Compound & Space group & Case & Functional & Result \\
\hline
Zr2Lu3YP6 & Amm2, no. 38 & - & PET-OMAD-S (machine-learned potential) & lowest optical phonon at the zone centre (negative if imaginary) 54.15 cm⁻¹ \\
ordered Na0.5Li1.5Te & P-4m2, no. 115 & - & LDA & lowest optical phonon at the zone centre (negative if imaginary) 67.52 cm⁻¹ \\
Y2CN2O2 & P-3m1, no. 164 & +2.25% shear strain between [11-20] and [1-100] & PBEsol & lowest optical phonon at the zone centre (negative if imaginary) 119.9 cm⁻¹; mean electronic relative permittivity 4.123; long-wavelength refractive index (mean over directions) 2.031 \\
HgZnPt2Hf2 & C2/m, no. 12 & - & SevenNet-l3i5 (machine-learned potential) & lowest optical phonon at the zone centre (negative if imaginary) 39.35 cm⁻¹ \\